DFT results

Formula	Symmetry	Case	Functional	Remark	Formation energy [eV]
cubic PdSn$_{2}$	Fm$\bar{3}$m, cubic	neutral Pd on the Sn site (Pd$_{\mathrm{Sn}}$), 24-atom cell, Sn-rich	r²SCAN	-	1.10
rhombohedral Sc$_{4}$IrCu$_{2}$Zn	R$\bar{3}$m, rhombohedral	neutral Zn vacancy (V$_{\mathrm{Zn}}$), 32-atom cell, from the pure elements	BEEF-vdW	doubtful: it includes the strain energy of another functional's geometry	1.42
tetragonal MgBeZn$_{2}$O$_{4}$	I$\bar{4}$2m, tetragonal	neutral Be on the Zn site (Be$_{\mathrm{Zn}}$), 40-atom cell, from the pure elements	HSE06	doubtful: it includes the strain energy of another functional's geometry	-2.15
triclinic PdSe$_{6}$Br$_{2}$	P$\bar{1}$, triclinic	neutral Se vacancy (V$_{\mathrm{Se}}$) (site 3 of 3), 27-atom cell, from the pure elements	mBEEF	doubtful: it includes the strain energy of another functional's geometry	0.46
rhombohedral In$_{3}$Ga$_{4}$AlN$_{8}$	R3m, rhombohedral	neutral Ga vacancy (V$_{\mathrm{Ga}}$) (site 2 of 4), 48-atom cell, from the pure elements	r²SCAN	-	7.01
trigonal Pt$_{5}$S$_{4}$Se$_{6}$	P$\bar{3}$m1, trigonal	neutral interstitial S (S$_{\mathrm{i}}$), 45-atom cell, from the pure elements	r²SCAN+D3(BJ)+SOC	doubtful: it includes the strain energy of another functional's geometry	1.31
monoclinic Mg$_{3}$Zn$_{4}$S$_{7}$	Cm, monoclinic	neutral S vacancy (V$_{\mathrm{S}}$) (site 7 of 7), 42-atom cell, from the pure elements	r²SCAN+rVV10	-	4.37
orthorhombic Ag$_{6}$Cu$_{5}$Al	Amm2, orthorhombic	neutral Ag vacancy (V$_{\mathrm{Ag}}$) (next to 8 Ag, 2 Al and 2 Cu), 36-atom cell, from the pure elements	r²SCAN+D4	-	0.57